Task: estimate the MS2 result for TiGeSi [Fdd2].
Answer: electronic DOS in a window of about ±0.2 eV centered on the Fermi energy 0.345 states/eV per atom

Q: What does DFT (r2SCAN) give for a (100) film of CuAl (approximately 9 Å thick, with Pt on the outermost Al sites) (remark: doubtful)?
A: The electronic DOS in a window of about ±0.2 eV centered on the Fermi energy is 0.305 states/eV per atom.

Task: estimate the DFT (PBEsol) result for a CuCoTe4(001) slab [P2_1/c] (6.3 Å thick film).
Answer: electronic DOS in a window of about ±0.2 eV centered on the Fermi energy 0.603 states/eV per atom

Q: What does PBE+D3(BJ) give for CuO [P4_2/mmc]?
A: The electronic DOS in a window of about ±0.2 eV centered on the Fermi energy is 0.542 states/eV per atom and the avg. Fermi velocity v_F is 3.051 10⁵ m/s.

Q: What does DFT-LDA give for a L12 In3Sc(111) slab (12.9 Å thick film)?
A: The electronic DOS in a window of about ±0.2 eV centered on the Fermi energy is 0.567 states/eV per atom.

Q: What does DFT-LDA give for Sn7La3 [Cmmm]?
A: The electronic DOS in a window of about ±0.2 eV centered on the Fermi energy is 0.519 states/eV per atom.

Task: estimate the DFT (PBEsol) result for a NiMoSi(110) slab [F-43m] (9.8 Å thick film).
Answer: electronic DOS in a window of about ±0.2 eV centered on the Fermi energy 1.184 states/eV per atom, spin polarisation near the Fermi level 32.57 % and maximum spin magnetic moment on a single atom 0.672 μ_B

Q: What does DFT (PBE) give for NbTi2N3 [Immm]?
A: The electronic DOS in a window of about ±0.2 eV centered on the Fermi energy is 0.442 states/eV per atom.

Task: estimate the DFT-LDA result for a sheet of Sb4As3Br3 [C2/m] (2 layers).
Answer: electronic DOS in a window of about ±0.2 eV centered on the Fermi energy 0.142 states/eV per atom

Q: What does DFT (PBEsol) give for an orthorhombic RuZrP(010) slab (3.9 Å thick film)?
A: The electronic DOS in a window of about ±0.2 eV centered on the Fermi energy is 0.842 states/eV per atom.

Task: estimate the DFT (r2SCAN) result for a fcc Ru(111) slab (17.6 Å thick film).
Answer: electronic DOS in a window of about ±0.2 eV centered on the Fermi energy 1.186 states/eV per atom

Task: estimate the DFT (PBE) result for a NiPtGeSi(010) slab [Pmc2_1] (12.0 Å thick film).
Answer: electronic DOS in a window of about ±0.2 eV centered on the Fermi energy 0.489 states/eV per atom